Calculations on Na2BaNb2O7 (I4/mmm) with r2SCAN yield a reciprocal of the direction-averaged inverse hole effective mass of 1.894 m0.
With rVV10, we obtain for triclinic C20H10N2 (#2) (at 2 GPa) (remark: doubtful) a reciprocal of the direction-averaged inverse hole effective mass of 2.577 m0.